First-principles data

With LC-ωPBE-D3(BJ)/SMD//B3LYP-D4, we obtain for HF2⁻ attack on a SiHF2-GeH3 cluster representing SiGe with Si–Ge bond rupture in aqueous medium (3 further explicit waters, etchant at 1 mol/L, associative path) (remark: this method missed its lab check; ωB97M-V's barriers for Ge and SiGe are far above those from measured etch rates) an effective activation Gibbs energy at 25 °C (maximum rise above the lowest preceding minimum, reactants included) of 60.4 kJ mol⁻¹ and a per-bond log10 TST rate (rate in s⁻¹) for 1 M etchant at T = 25 °C of 2.2.
Calculations on the reaction RhCp(CO)2* + O* → Rh(cyclo[CCHCHCHCH])(CO)2* + OH* on Rh(111) with harmonic transition-state theory on optB88-vdW//rev-vdW-DF2 (remark: the same calculation in rev-vdW-DF2 missed its lab check on barriers) yield a log10 of the forward reaction rate per site in s⁻¹ at unit coverages and 200 °C of 2.8, a log10 of the forward reaction rate per site in s⁻¹ at unit coverages and 300 °C of 4.5 and a log10 of the forward reaction rate per site in s⁻¹ at unit coverages and 400 °C of 5.7.
Calculations on the electron-impact fragmentation of Zr(O)H2 gas into the cation Zr(O)H⁺ and the atomic anion H⁻ with r²SCAN-D4//ωB97X-D3(BJ) (remark: not checked against measurements) yield a thermodynamic energy threshold E_thr at 0 K of 9.25 eV.
With r²SCAN, we obtain for a complex of a substitutional Hf impurity at the Si site and a substitutional Mg impurity at the Si site in beta-silicon nitride (charge -2, C1 but nearly Cs symmetry, local vibrational mode: the 2nd highest of 4, mostly of atoms other than the defect's Mg) a kinetic energy distribution (KED) fraction for the more strongly contributing of 2 N atoms located 1.91 Å from the defect Mg of 0.44 and a fraction of the mode's kinetic energy on an N atom 1.91 Å from the defect's Mg (smaller fraction of 2 such atoms) of 0.27.
With r²SCAN+rVV10 on rev-vdW-DF2 geometries, we obtain for one Ir atom on a free-standing pristine TaS2 monolayer with the trigonal prismatic 1H structure (remark: this method missed its lab check; noisy, as this method makes the sheet falsely magnetic) a binding energy at the most stable site, relative to the free atom (positive = bound) of 5.97 eV and a transition-state energy for penetration relative to the free atom of -2.71 eV.
Calculations on a surface Ni atom (bonded to 6 Al and 4 Ni, and to Sn of the adsorbate; 0.2 Å below the adsorbate-free surface's top heavy atom) beside intact adsorbed SnCl4 on clean (110)-oriented NiAl surface (coverage 1.08 per nm²) with r²SCAN on r²SCAN+rVV10 geometries (remark: partly dissociated, with a bond stretched by over 18%; at best metastable, as a reacted form is lower) yield a ground-state Bader charge of Ni of -2.00 e and a Bader charge of Ni with the core hole (hole charge included) of -1.24 e.
With r²SCAN-D4//ωB97X-D3(BJ), we obtain for the MoBr2 + Br channel of gas-phase MoBr3 dissociation (remark: not checked against measurements) a bond cleavage energy at 0 K of 3.43 eV.
With ωB97M-V//r²SCAN+rVV10, we obtain for the reaction AlBr* + F* + HBr(g) → AlBr2* + HF(g) at a top Al atom (originally bonded to 5 F) on 5-fold site of α-AlF3(01-12) (1.92 nm² cell) (remark: not checked against measurements; a state may be metastable) an energy of reaction for ligand uptake of 0.53 eV.
With HSE06 on r²SCAN+rVV10 geometries, we obtain for the polar Pca2₁ phase of Hf0.5Zr0.5O2 doped with N on 3.12% of anion sites and compensated by vacancies on 1.56% of O sites ((001) film at 0% biaxial strain, one quasi-random Hf16Zr16O61N2 cell) (remark: not checked against measurements) a computed energy gap (counting any defect levels) of 4.65 eV.
Calculations on the reaction O-H* + O-ZrCl3* → (O)2ZrCl2* + HCl (later ligand exchange; following O-H* + ZrCl4 → O-ZrCl3* + HCl; the grafted Zr is bonded to one O and two OH of the surface) on hydroxylated α-Al2O3(0001) with 15.3 bridging OH/nm² (1.37 nm² cell) with HSE06-D3(BJ)//r²SCAN+rVV10 (remark: r2SCAN+rVV10 missed its lab check on barriers; other bonds change too) yield a forward reaction barrier, Ea,fwd of 1.65 eV, a barrier for the back reaction out of an intermediate of 0.68 eV and an energetic span of the reaction path, desorption included (largest rise from any state to a later one) of 2.02 eV.
With scalar-relativistic r²SCAN, we obtain for a single gas-phase pair of neutral Br and Hf atoms (lowest electronic state found) a highest occupied molecular orbital (HOMO) energy at r = 0.8 Å of -3.60 eV, a highest occupied molecular orbital (HOMO) energy at r = 0.9 Å of -3.87 eV, a highest occupied molecular orbital (HOMO) energy at r = 1 Å of -3.96 eV, a highest occupied molecular orbital (HOMO) energy at r = 1.1 Å of -3.89 eV, a highest occupied molecular orbital (HOMO) energy at r = 1.2 Å of -3.97 eV and a highest occupied molecular orbital (HOMO) energy at r = 1.3 Å of -3.99 eV.
Calculations on a Ga atom (neighbours O at 1.88, 1.94, 1.97 and 1.98 Å; H at 1.68 Å; nearest metal Ga at 2.81 Å; 1.68 Å from the defect) at interstitial H (charge -1; as H on metal; nearest metals Ga at 1.7 Å, Ga at 2.0 Å, Ga at 2.5 Å, Zn at 2.9 Å and Ga at 3.1 Å) in Ga-Zn-O in the amorphous phase (Ga:Zn at. ratio 5:1) with r²SCAN (remark: such values missed their lab check; a learned potential made the glass; usually not the lowest form at this charge) yield a ⁷¹Ga quadrupole coupling constant (C_Q) of -10.2 MHz and an asymmetry parameter of the nuclear quadrupole interaction of 0.75.
Calculations on gaseous TaI⁻ (quartet, anion of: tantalum monoiodide) with ωB97X-D3(BJ) yield a Hirshfeld partial charge on tantalum of -0.54 e, a Hirshfeld partial charge on iodine of -0.47 e, an integrated spin density on the Ta atom (Hirshfeld partitioning) of 2.88 and an integrated spin density on the I atom (Hirshfeld partitioning) of 0.12.
Calculations on the gas-phase reaction MoF3Cl2 → MoF2Cl2 + F with CCSD(T)//PBE0-D3(BJ) yield a DH_298 (bond dissociation enthalpy) of 352.9 kJ mol⁻¹.
Calculations on HfCl4 adsorbed on Ru(0001), with a full layer of H in fcc hollows (1.01 nm² cell, gas at 10 Pa) with transition-state theory on optB88-vdW//r²SCAN+rVV10 (remark: not checked against measurements; another reaction may be faster) yield a log10(θ) at adsorption-desorption equilibrium for the intact molecule, 250 °C, reactions ignored of -7.8.
Calculations on the step in which adsorbed CH3 and adsorbed O react to give adsorbed CH2 and adsorbed OH on Co(0001) with r²SCAN+rVV10//rev-vdW-DF2 (remark: not checked against measurements) yield a ΔrE for separately adsorbed species of 0.41 eV.
With HSE06 on r²SCAN+rVV10 geometries, we obtain for polar orthorhombic (Pca21) ZrO2 with Ce on 6.25% of the cation sites (clamped to the polar phase's (111) plane at -1% biaxial strain, in its own lowest orientation, one quasi-random Zr30Ce2O64 cell) (remark: not checked against measurements) a computed energy gap (counting any defect levels) of 4.02 eV.
With r²SCAN, we obtain for C on O's site next to Sc on Hf's site in monoclinic HfO2 in P21/c (charge +3, at a 3-fold site of O, C1 symmetry, local vibrational mode: the 2nd highest of 3, an asymmetric O-C-O stretch) a kinetic energy distribution (KED) fraction for the C atom in the defect of 0.59, a normalized kinetic energy distribution (KED) weight in the mode for a neighboring O atom 1.35 Å away from the defect's C of 0.30 and a normalized kinetic energy distribution (KED) weight in the mode for a neighboring O atom 1.32 Å away from the defect's C of 0.09.
With RPBE//rev-vdW-DF2, we obtain for an adlayer of CH3O on Ni-terminated δ-Ni2Si(100) (axes b < a < c) (1.05 nm² cell) (remark: not checked against measurements; the surface itself rearranges; at best metastable in rev-vdW-DF2) a ΔEf per adsorbate at θ = 11.5 nm⁻² (ref. CH4(g), H2O(g), H2(g)) of 2.12 eV.
Calculations on tetragonal (P42/nmc) Hf0.5Zr0.5O2 with Si on 18.8% of the cation sites (stress-free, one quasi-random Hf13Zr13Si6O64 cell) with HSE06 (remark: the same calculation in r2SCAN+rVV10 missed its lab check; the tetragonal cell is distorted, and is tetragonal only on average; the cell is held, and may deform if free) yield an average low-frequency dielectric constant at constant strain of 23.7, a minimum principal value of the static relative permittivity tensor at fixed strain of 18.3, a median principal value of the static relative permittivity tensor, constant strain of 21.6 and a highest principal component of the static clamped-strain permittivity of 31.2.
Calculations on a single gas-phase pair of neutral Lu and Au atoms (lowest electronic state found) with scalar-relativistic r²SCAN yield an energy difference ΔE between the second-lowest and lowest electronic configurations found at a separation of 0.45 Å of 0.40 eV, an energy difference ΔE between the second-lowest and lowest electronic configurations found at a separation of 0.5 Å of 0.79 eV, an energy difference ΔE between the second-lowest and lowest electronic configurations found at a separation of 0.6 Å of 0.01 eV, an energy difference ΔE between the second-lowest and lowest electronic configurations found at a separation of 0.8 Å of 0.78 eV, an energy difference ΔE between the second-lowest and lowest electronic configurations found at a separation of 1.1 Å of 0.86 eV and an energy difference ΔE between the second-lowest and lowest electronic configurations found at a separation of 1.2 Å of 0.52 eV.
With r²SCAN+rVV10, we obtain for WF6 adsorbed on a full inhibitor layer of bis(dimethylamino)dimethylsilane (bound by SiMe2(NMe2)2 → SiC4H12N* + C2H6N*; 1.1 per nm²), less one molecule per cell, on clean TiN (100) facet (1.78 nm² cell) (remark: its electronic state is in doubt) a minimum interatomic distance between F of the adsorbed molecule and Ti of the substrate surface of 2.04 Å, a minimum interatomic distance between W of the adsorbed molecule and N of the substrate surface of 2.08 Å, a Δz of the precursor's W from the undisturbed layer's top heavy atom, positive above it of -0.9 Å and a net Bader charge of the adsorbed molecule of -1.56 e.
Calculations on InAs (F-43m) with Zn on 3.12% of the In sites (5.6×10²⁰ cm⁻³) (periodic array of neutral dopants, at the undoped r2SCAN+rVV10 lattice, no spin-orbit coupling) with r²SCAN (remark: not checked against measurements) yield a hole–dopant scattering potential (rms matrix element × cell volume) for states 0.52 Å⁻¹ apart and 0.24 eV from the band edge of 28 eV Å³.
With r²SCAN, we obtain for an O atom (bonded to 4 In at 2.14 to 2.28 Å) (the 3rd highest in coupling of 3 such) in In-Zn-O in the amorphous phase (In:Zn at. ratio 2:1) (defect-free, quenched sample 1) (remark: such values missed their lab check; a learned potential made the glass) a ¹⁷O quadrupole coupling C_Q (eQV_zz/h) of -1.94 MHz and an asymmetry parameter of the nuclear quadrupole interaction of 0.60.
Calculations on an H atom (neighbours Zn at 1.82 Å (which has 4 O), Zn at 1.83 Å (3 O), In at 2.23 Å (5 O); nearest O at 2.44 and 2.50 Å; H at 2.23 Å) at an O vacancy holding two H (charge 0; as two H on metals; the missing O was bonded to 1 In and 3 Zn; nearest metals Zn at 1.9 Å, Zn at 1.9 Å, In at 2.1 Å, Zn at 2.2 Å and In at 3.6 Å) in amorphous In-Ga-Zn oxide (In:Ga:Zn = 5:1:6) with LAK on r²SCAN geometries (remark: such values missed their lab check, which had only other elements; a learned potential made the glass) yield a ²H quadrupole coupling C_Q (eQV_zz/h) of 0.038 MHz and an asymmetry parameter of the nuclear quadrupole interaction of 0.78.
Calculations on the band of the O-H stretch of hydrogen-bonded OH bonded to Si (the lower in wavenumber of 2 such; one mode per cell) at the reacting site before the step O-H* + SiMe3(NMe2) → O-SiMe2(NMe2)* + CH4 on amorphous SiO2 with 4.1 OH per nm² (1.5 nm² cell) with r²SCAN+rVV10 (remark: such values missed their lab check in r2SCAN+rVV10; one small patch, and a learned potential made the glass; rough for a hydrogen-bonded group) yield an anharmonic frequency (Morse estimate) of 3197 cm-1.
With PBEsol on HSE06 geometries, we obtain for a substitutional Ti impurity at the Si site in sinoite (disilicon dinitride oxide) (charge -1, spin 1/2, about C1 symmetry, nucleus: N with 2 Si at 1.67 Å and 1 Ti at 1.97 Å, 1.97 Å from the atom with the most spin) a ¹⁴N isotropic hyperfine coupling constant of -5.46 MHz, a dipolar hyperfine coupling T of ¹⁴N (A∥ = A_iso + 2T) of 1.02 MHz, a ¹⁴N nuclear quadrupole coupling constant of 0.94 MHz and an integrated spin magnetization in the atom's Voronoi volume of 0.031 electrons.
Calculations on a 2-atom Mo nanocluster on OH- and H-functionalized Si(100)-(2×1) (one of each per dimer, all OH along one edge of the row) (lowest form found, including any reaction with the surface) with rev-vdW-DF2 (remark: the same calculation in r2SCAN+rVV10 missed its lab check; an atom lies within the surface; it reacts with the surface, and a lower structure may well be missing) yield an energy per atom relative to the bulk metal of 2.65 eV and a per-atom atomization energy of the supported cluster, to free atoms and the bare surface of 4.11 eV.
Calculations on an Si2=N• dangling bond near the Si3N4/polar Al0.25Ga0.75N interfaces (5.5 Å into the amorphous Si3N4 from interface 1, the metal face, (0001), of Al0.25Ga0.75N against Si3N4, total charge 0, reaction: N• + H2 → N-H + H) with HSE06 (remark: one path at one site in one model; an end point may not be fully relaxed; more than one step, with one saddle converged; the path dips below its end; not checked against measurements) yield an energy of the transition state relative to the final state of 1.17 eV.
Calculations on Sc3RuC4 in Immm, orthorhombic (r2SCAN structure, axes a < b < c) with LAK + Boltzmann transport with a constant relaxation time (remark: the same calculation in r2SCAN missed its lab check on Hall coefficients for a constant mean free path; the lattice has imaginary phonons at 295 K in one or more functionals; the mean Hall coefficient's sign depends on the scattering that is assumed; so anisotropic that a polycrystal's value can lie far from the mean) yield an ordinary low-field Hall coefficient RH for B ∥ a at 295 K (negative for electrons) of 2.05 ×10⁻¹⁰ m³/C, an ordinary RH (B ∥ b, B → 0, 295 K) of 7.97 ×10⁻¹⁰ m³/C, an ordinary Hall coefficient R0 in the low-field limit (T = 295 K, H ∥ c, negative for electrons) of 1.07 ×10⁻¹⁰ m³/C and a direction-averaged initial slope dρ_H/dB of the ordinary Hall resistivity at 295 K (negative if electron-like) of 3.70 ×10⁻¹⁰ m³/C.
Calculations on a polar o-phase (Pca21) Hf0.5Zr0.5O2 (100) film with 6 layers of metal ions and vacuum on both sides (polar axis c, Hf and Zr in alternate planes, with 3 H2O taken up on each face per 26 Å² cell) with r²SCAN+rVV10 (remark: not checked against measurements) yield a polar displacement at the film centre normalised to bulk, projected on the bulk polarisation direction of 99 %, a magnitude of the lateral cation–anion polar displacement at the film's mid-thickness of 0.285 Å and a relative cation–anion displacement at the centre of the film (positive for cations shifted towards the positive surface) of 0.005 Å.
With ωB97M-V//ωB97X-D3(BJ), we obtain for the gas-phase formation of Co(SiHCl2)(CO)3 and CH3CHCH2 from Co(CH2CHCH2)(CO)3 and SiH2Cl2 by silylation (remark: not checked against measurements) a reaction enthalpy ΔHr (298 K) of 16.1 kJ mol⁻¹, a ΔrG(100 °C, 1 bar) of 8.0 kJ mol⁻¹, a ΔrG(200 °C, 1 bar) of 6.2 kJ mol⁻¹, a ΔrG(300 °C, 1 bar) of 4.5 kJ mol⁻¹ and a ΔrG(400 °C, 1 bar) of 2.9 kJ mol⁻¹.